First-principles data

Task: estimate the HSE result for lithium magnesium cadmium phosphide (Li2MgCdP2) (space group P-4m2, no. 115).
Answer: magnetic moment per atom 0.0 Bohr magnetons per atom

Task: estimate the HSEsol result for copper mercury manganese oxide (CuHgMn2O6) (space group C2/m, no. 12).
Answer: theoretical band-gap energy 2.4 eV

Q: What does r²SCAN give for Zn2GeSe4 (space group I-4, no. 82)?
A: The density is 5.16 g/cm^3, the energy relative to competing phases is 16 meV/atom and the cohesive energy is 3.03 eV per atom.

Task: estimate the r2SCAN, with independent particles result for α-CrSr2O4 (space group I4/mmm, no. 139).
Answer: film extinction coefficient at 248 nm 0.65 and optical constant n of the film at a wavelength of 248 nm 1.86

Task: estimate the G0W0@HSE06 with spin-orbit coupling result for chalcopyrite cadmium silicon arsenide.
Answer: signed inversion gap at the G0W0 level (negative when bands are inverted) 1.71 eV and class margin from G₀W₀ quasiparticle energies 1.71 eV

Task: estimate the HSE result for indium aluminum nitride (InAl2N3) (space group Cmc2_1, no. 36).
Answer: frequency of the highest optical mode at Γ calculated with the HSE06 hybrid functional, neglecting LO–TO splitting 728 1/cm, Raman scattering efficiency of the strongest peak above 50 cm⁻¹ (HSE06) 92.3 10⁻⁹ per cm and steradian, HSE06 differential Raman cross section per unit volume summed over all non-LO lines above 50 cm⁻¹ 424.7 10⁻⁹ per cm and steradian and HSE06 area fraction of the strongest peak in the Raman spectrum 22 %

Task: estimate the r²SCAN result for strontium orthostannate (space group P4_2/ncm, no. 138).
Answer: lattice thermal conductivity along the a axis at 300 K from the Boltzmann transport equation with r2SCAN 2.72 W/(m·K), lattice contribution to the thermal conductivity along b at 300 K (Boltzmann transport, r2SCAN meta-GGA) 2.72 W/(m·K), lattice thermal conductivity along [001] at 300 K obtained by solving the BTE with r2SCAN force constants 1.63 W/(m·K), phonon mean free path at which the normalized cumulative κ_L reaches 0.5 (BTE with r2SCAN, T = 300 K) 4.7 nm, direction-averaged phonon thermal conductivity of the isotopically pure crystal at 300 K from the Boltzmann transport equation with r2SCAN 2.37 W/(m·K) and four-phonon (4ph) share of scattering among the phonons responsible for heat transport at 300 K from the Peierls–Boltzmann equation in r2SCAN 13.6 %

Q: What does r2SCAN, harmonic give for lanthanum zirconium selenide (LaZr4Se8) (space group R-3m, no. 166)?
A: The lowest zone-center optical phonon frequency from r2SCAN (imaginary modes shown as negative) is 66 1/cm, the r2SCAN wavenumber of the highest optical mode at Γ excluding the non-analytical term is 265 1/cm, the lowest phonon frequency at cell-doubling wave vectors from r2SCAN (negative values denote imaginary modes) is -44 1/cm, the max. imag. phonon freq. (r2SCAN, listed as negative, 0 if none) is -44 1/cm and the maximum phonon energy ħω_max (r²SCAN) is 273 1/cm.